Calculated properties

As measured, unstrained MnSi (P213) has a density of 5.85 g/cm³ (X-ray).
Task: estimate the r2SCAN meta-GGA result for FeSi-type MnSi (ε<sub>biax</sub> = +0.75% in the (001) plane).
Answer: mass density 5.768 g/cm³, average nearest-neighbour interatomic distance 2.326 Å, shortest Si nearest-neighbour distance 2.326 Å, longest Si bond length in the first coordination shell 2.837 Å and out-of-plane strain ε<sub>⊥</sub> for the (001) orientation -0.424 %

Task: estimate the r2SCAN+rVV10 result for Ir<sub>3</sub>Re (space group P6<sub>3</sub>/mmc) (remark: doubtful).
Answer: DOS within ~0.2 eV of E<sub>F</sub> 0.768 states/eV per atom

Task: estimate the PET-OMat-S (machine-learned potential) result for V<sub>2</sub>SnBaO<sub>8</sub> (space group P-3m1).
Answer: lowest zone-center optical phonon frequency (negative if imaginary) -31.87 1/cm

Task: estimate the PET-OMat-S (machine-learned potential) result for W (space group Pm-3n) (-0.75% biaxial strain in the (001) plane) (remark: without LO-TO splitting).
Answer: ω<sub>max</sub>(Γ) 245 1/cm

Q: What does r2SCAN meta-GGA give for Zn5S2SeTe2 (space group R3m)?
A: The electron band mass is 0.15 mₑ.

Q: What does HSE06 hybrid DFT give for GaInYSc (space group P4mm)?
A: The calculated VBM–CBM gap is 0.00 eV.

Task: estimate the r2SCAN meta-GGA result for Al<sub>3</sub>InPAs<sub>3</sub> (space group P3m1).
Answer: calculated smallest valence-to-conduction band gap at the same k-point 1.600 eV

Task: estimate the PET-OMat-S (machine-learned potential) result for Pt<sub>3</sub>ZrSi<sub>2</sub> (space group P6/mmm).
Answer: lowest zone-center optical phonon frequency (negative if imaginary) -50.30 1/cm

Q: What does DFT (PBEsol) give for MoW (space group R3)?
A: The ρ<sub>ab</sub> (phonon-limited, 300 K) is 17.88 μΩ cm, the c-axis electron-phonon resistivity at 300 K is 17.81 μΩ cm, the EPC constant λ is 0.342 and the mean free path l<sub>e</sub> of conduction electrons at 300 K is 7.603 nm.

Q: What does DFT (PBEsol) give for AgBi3O6 (space group P2/m)?
A: The volume is 15.1 Å^3/atom.

Task: estimate the r2SCAN meta-GGA result for Lu<sub>2</sub>S<sub>2</sub>Te (space group Immm) (remark: doubtful).
Answer: electron band mass 0.35 mₑ

Q: What does HSE06 hybrid DFT give for CoCsS<sub>2</sub> (space group Immm)?
A: The maximum local spin moment is 2.749 μB.

Q: What does r2SCAN+D3(BJ)-ATM give for AgCd2InSe4 (space group Cm) (remark: doubtful: the gap is so narrow that the bands may be inverted)?
A: The electron band mass is 0.06 mₑ.

Task: estimate the HSE06 hybrid DFT result for Hf2MoAg (space group Fm-3m).
Answer: calculated VBM–CBM gap 0.00 eV

Task: estimate the DFT (PBEsol) result for Tl3VO4 (space group Imm2) (-0.75% uniaxial strain along [100]).
Answer: calculated VBM–CBM gap 2.33 eV

Task: estimate the PET-MAD-S 1.6 (machine-learned potential) result for In<sub>3</sub>AuBa (space group I4mm) (ε<sub>biax</sub> = +1% in the (110) plane).
Answer: energy relative to the unstrained structure 1.384 meV/atom and average in-plane stress (σ<sub>xx</sub> + σ<sub>yy</sub>)/2 (tensile > 0) 0.799 GPa